Computed values

Compound  Space group  Case  Functional  Result
Cs2Rb2Au2PAs  Pm  -  r2SCAN  hole effective mass (harmonic mean over directions) 1.195 m_e
Al2SSe2  I4_1md  at 4 GPa  HSE06  calculated VBM–CBM gap 3.23 eV